First-principles data

formula  space group  system  theory  remark  result
wolfram  Pm-3n, no. 223  migration of the Ir interstitial  RPBE on r2SCAN geometries  not checked against measurements; activation energies built on it missed their lab check  migration barrier (in all three dimensions) 0.51 eV
rock-salt lead(II) selenide  -  point defect Si_Se  r2SCAN+rVV10  this charge state isn't settled  distance from the Si atom to its nearest neighbour, Se (charge +4) 2.40 Å; displacement of the Si atom from the lattice site (charge +4) 2.53 Å; distance from the Si atom to its nearest neighbour, Pb (charge -2) 2.83 Å; displacement of the Si atom from the lattice site (charge -2) 0.00 Å
H-terminated GaP(001)-(2×2)  -  reaction Si2H6(g) + H* → SiH3* + SiH4(g) (exchange with a surface group; the molecule's Si atom bonds to the surface group's H atom, and the rest of the molecule stays on the surface) at a surface P atom, one H on each dimer, 1.18 nm² cell  rev-vdW-DF2//r2SCAN+rVV10  not checked against measurements  adsorption energy before reaction (negative if bound) -0.46 eV; reaction energy (from the separated reactants to the separated products) 0.19 eV; reaction energy (from the separated reactants to the adsorbed products, before desorption) -0.02 eV; desorption energy of the gaseous product 0.20 eV
amorphous Y2O3 network  -  reaction Y-O + H2 → Y-H + H-O of one molecule with one Y-O bond, at one 2.32 Å bond picked for a low transition state, with the attacked Y bonded to 6 O, and the leaving O to 3 Y at angles of 96° and 131° to the bond  rev-vdW-DF2 on r2SCAN+rVV10 geometries  barely checked against measurements; a learned potential made the glass; other bonds change too; probably about 0.2 eV too low, to judge by coupled cluster on molecules; the search is unsure in glasses with a metal; includes the molecule's move from another atom, where it may react more easily  activation barrier (from the molecule's lowest state beside the bond) 0.11 eV
trifluoroacetylacetone (enol) adsorbed on bare C54-TiSi2(001)  -  coverage 0.64 per nm², intact  rev-vdW-DF2  the thin slab distorts; the surface is metastable, as it has a lower form  shortest bond from adsorbate O to surface Ti 1.89 Å
polar orthorhombic (Pca21) Hf0.5Zr0.5O2 with Mg on 6.25% of the cation sites and Nb on 12.5% of the cation sites  -  stress-free, one quasi-random Hf13Zr13Nb4Mg2O64 cell, single domain, axis 1 the long one and 3 along the polarization as counted from fluorite  LDA  not checked against measurements  piezoelectric constant d33 -2.8 pm/V; piezoelectric constant d31 -2.3 pm/V; piezoelectric constant d32 -2.4 pm/V; piezoelectric constant d15 -2.0 pm/V; piezoelectric constant d24 9.1 pm/V; piezoelectric constant d33,f of a clamped film (along c) -4.30 pm/V
amorphous InZnO_x (In/Zn = 1/1)  -  In atom (bonded to 6 O; 3.48 Å from the defect) at an O vacancy holding one H (charge +1; as H on metal; the missing O was bonded to 2 In and 2 Zn; nearest metals Zn at 1.9 Å, In at 2.1 Å, Zn at 2.6 Å, In at 3.0 Å and In at 3.6 Å)  r²SCAN  such values missed their lab check, which had only other elements; a learned potential made the glass; the sign means little, as η is near 1  quadrupole coupling C_Q of ¹¹⁵In -112 MHz; field-gradient asymmetry η 0.91
amorphous InGaZnO4  -  Ga atom (bonded to 4 O; 2.59 Å from the defect) at an O vacancy holding one H (charge -1; as H on metal; the missing O was bonded to 1 In, 1 Ga and 1 Zn; nearest metals Zn at 1.7 Å, In at 1.9 Å, Ga at 2.3 Å, Ga at 2.6 Å and Ga at 3.1 Å)  r²SCAN  not checked against measurements; a learned potential made the glass; it may ionize in a larger cell; metals trap two of the electrons, and in HSE06 such forms are almost never as stable as charge +1; without the cell's charged background, about 0.2 eV higher per unit of positive charge; with the core hole its sign may differ  initial-state Ga 1s binding-energy shift (relative to its element's mean in the defect-free film) -0.26 eV; initial-state Ga 1s binding-energy shift (relative to the same atom without the defect) -0.22 eV
F on O's site in amorphous In-Zn oxide (In:Zn = 1:3)  -  at an O site originally bonded to Zn at 1.95 Å, Zn at 2.00 Å, Zn at 2.03 Å, In at 2.05 Å  DD-PBE0  a learned potential made the glass; not checked against measurements; one site in one model; includes a lasting rearrangement of the glass  reaction energy of filling the O vacancy (negative if favourable) (from ½F2, charge 0 when empty and +1 when filled, Fermi level at the conduction band minimum) -3.98 eV
Hf on Mo's site beside O on S's site in free-standing monolayer 2H-MoS2  -  -  dielectric-dependent range-separated hybrid r2SCAN  -  most stable charge with Fermi level in mid gap -1 e; highest stable charge 1 e; lowest stable charge -2 e
H interstitial near the Si(001) interface with HfO2  -  0.7 Å into the amorphous HfO2 from interface 1, the upper (001) face of Si against HfO2, bonded to 1 O at charge +1, bonded to 1 Hf + 1 Si at charge -1  TASK  one site in one model; one charge is only metastable; its depth differs with its charge; the same calculation in HSE06 missed its lab check  transition level above valence band of Si (+1/-1) 1.10 eV
bare (101) surface of anatase TiO2  -  Cl atom (bonded to Ti of the surface) of reacted SiCl4 (split into Cl3Si (on O and Ti) and Cl (on Ti)), coverage 0.86 per nm²  PBEsol ΔSCF on r2SCAN+rVV10 geometries  its lab check passed, but had no case like this; other products may be lower  core-level Cl 2p3/2 binding energy (from the vacuum level of the adsorbate-free surface, calibrated to one measured line) 203.20 eV